Task: estimate the r2SCAN+rVV10 result for the calcium bismuth nitride Ca$_{7}$Bi$_{3}$N$_{2}$ (I4/mmm, tetragonal).
Answer: volume 25.2 Å³/atom

Task: estimate the r2SCAN result for Hf2VFe5B2 (P4/mbm).
Answer: volume 11.2 Å³/atom

Task: estimate the r2SCAN+U result for the strontium manganese oxide Sr$_{3}$Mn$_{2}$O$_{6}$ (R$\bar{3}$c, rhombohedral).
Answer: volume 13.3 Å³/atom

Task: estimate the r2SCAN+rVV10 result for PaHI$_{2}$ (R3m, rhombohedral).
Answer: volume 27.3 Å³/atom

Task: estimate the r2SCAN+rVV10 result for the thallium copper plutonium telluride Tl$_{2}$Cu$_{2}$PuTe$_{4}$ (C2/m, monoclinic).
Answer: volume 29.0 Å³/atom

Task: estimate the r2SCAN+rVV10 result for CaBi3Se6 (P21/m).
Answer: volume 28.4 Å³/atom

Q: What does r2SCAN give for Ti2MnCo (Fm-3m)?
A: The volume is 12.9 Å³/atom.

Task: estimate the r2SCAN result for the francium indium hydride FrInH$_{4}$ (I4$_{1}$/amd, tetragonal).
Answer: volume 21.9 Å³/atom

Q: What does r2SCAN give for intermetallic Y$_{2}$Pt (Pnma, orthorhombic)?
A: The volume is 25.2 Å³/atom.

Q: What does r2SCAN give for intermetallic Ca$_{3}$RhSn$_{3}$ (C2/m, monoclinic)?
A: The volume is 26.8 Å³/atom.

Task: estimate the r2SCAN result for intermetallic Ca$_{3}$LaPt$_{2}$ (Pmc2$_{1}$, orthorhombic).
Answer: volume 26.9 Å³/atom

Q: What does r2SCAN give for LiTaRuSi (F-43m)?
A: The volume is 13.6 Å³/atom.